First-principles data

SnGe3SeTe3 [Pm], -0.5% biaxial strain in the (001) plane | rVV10 | calculated smallest direct gap: 0.482 eV